{"formula": "monoclinic Au3Sn2Bi", "sg": "P2_1/m, #11", "xc": "r2SCAN", "average Bader charge of Au [e]": -0.68, "average Bader charge of Sn [e]": 0.75, "average Bader charge of Bi [e]": 0.56}
{"formula": "hexagonal TiCo6As4", "sg": "P-6m2, #187", "xc": "r2SCAN", "atomic volume [A^3/atom]": 12.6}
{"formula": "tetragonal Cu2SbSe4", "sg": "P-42m, #111", "xc": "r2SCAN", "C_abs/V of a small sphere in water (400–700 nm) [μm²/μm³]": 12, "C_abs/V of a small sphere in water (700–1350 nm) [μm²/μm³]": 13}
{"formula": "MnTi3V2(PO4)6", "sg": "R3", "xc": "r²SCAN+U shifted to the HSE06 gap", "RI at 589 nm (polarization ⊥ c)": 1.87, "refractive index nc at 589 nm": 1.40}
{"formula": "monoclinic PdAsSe4", "sg": "P2/m, #10", "xc": "r²SCAN+rVV10", "ΔHf [eV per atom]": -0.16}
{"formula": "cubic Y2RuZn", "sg": "Fm-3m, #225", "xc": "r2SCAN", "unscreened Drude plasma frequency ħω_p [eV]": 4.82, "lowest plasmon excitation energy [eV]": 12.66, "percentage of solar radiation absorbed by an opaque slab [%]": 44, "VLT (10 nm film) [%]": 31, "average interband dielectric loss factor ε″ over the 800–2500 nm band": 28}
{"formula": "tetragonal lanthanum silver oxysulfide", "sg": "P4bm, #100", "xc": "HSE06", "calculated direct band gap [eV]": 2.71, "calculated band-gap energy (incl. SOC) [eV]": 2.69}
{"formula": "orthorhombic La2Al2Si", "sg": "Cmcm, #63", "xc": "r2SCAN", "atomic volume [A^3/atom]": 25.6}
{"formula": "orthorhombic Ba5TiN4F2", "sg": "Amm2, #38", "xc": "r²SCAN shifted to the HSE06 gap", "long-wavelength refractive index": 2.37, "high-frequency dielectric constant ε∞": 5.63, "589 nm refractive index": 2.61, "birefringence in the long-wavelength limit": 0.099, "birefringence at 589 nm": 0.232, "direct-transition absorption onset at α = 1 × 10⁴ cm⁻¹ [eV]": 1.79}
{"formula": "SnN2Se2", "sg": "C2/m", "xc": "r²SCAN+rVV10", "Sn 5s PDOS per atom integrated over occupied states": 1.2, "tin 5s band centre (filled states only, valence band top at zero) [eV]": -7.34, "Sn 5p PDOS per atom integrated over occupied states": 1.6, "tin 5p band centre (filled states only, valence band top at zero) [eV]": -2.99, "N 2p PDOS per atom integrated over occupied states": 3.0, "nitrogen 2p band centre (filled states only, valence band top at zero) [eV]": -5.78}
{"formula": "rhombohedral LaRhPd2Al4", "sg": "R-3m, #166", "xc": "r2SCAN", "La 5d PDOS per atom integrated over occupied states": 2.1, "band center ε_5d − EF of occupied La states [eV]": -1.62, "La 4f PDOS per atom integrated over occupied states": 0.1, "band center ε_4f − EF of occupied La states [eV]": -1.04, "Rh 4d PDOS per atom integrated over occupied states": 8.5, "band center ε_4d − EF of occupied Rh states [eV]": -3.32}
{"formula": "triclinic BaPt6B3", "sg": "P1, #1", "xc": "r2SCAN", "C_abs/V of a small sphere in water (400–700 nm) [μm²/μm³]": 16, "C_abs/V of a small sphere in water (700–1350 nm) [μm²/μm³]": 5.2}
{"formula": "hexagonal CrNi6Rh", "sg": "P-6m2, #187", "xc": "r2SCAN", "electric field gradient Vzz at Cr [×10²¹ V/m²]": 0.55, "asymmetry parameter of the electric field gradient at Cr": 0.00, "absolute value of the nuclear quadrupole coupling constant of chromium [MHz]": 2.00, "highest-frequency Cr NQR line [MHz]": 0.999, "electric field gradient Vzz at Rh [×10²¹ V/m²]": 1.20, "asymmetry parameter of the electric field gradient at Rh": 0.00}
{"formula": "monoclinic Cs2UBr4F2", "sg": "C2/m, #12", "xc": "r²SCAN+U shifted to the HSE06 gap", "direct-transition absorption onset at α = 1 × 10⁴ cm⁻¹ [eV]": 4.77, "calculated optical absorption onset relative to Eg [eV]": 1.30, "direct-transition absorption onset at α = 10 × 10⁴ cm⁻¹ [eV]": 5.36, "coefficient of direct absorption for 589 nm light [per μm]": 0.00, "limiting efficiency of a 0.5-micrometre-thick solar cell based on the direct absorption spectrum [%]": 0.0}
{"formula": "rhombohedral Fr2HfTe3O12", "sg": "R-3m, #166", "xc": "r2SCAN", "atomic volume [A^3/atom]": 15.5}
{"formula": "monoclinic Pr2SiO4Te", "xc": "r2SCAN", "remark": "4f levels left out", "energy above the hull (EAH) [meV per atom]": 6, "calculated density [g/cm³]": 5.86, "energy of formation including the spin-orbit interaction [eV per atom]": -3.140, "measured": "Pr2SiO4Te (β, monoclinic): density = 5.981 g/cm³ (single crystal, calculated from X-ray cell)"}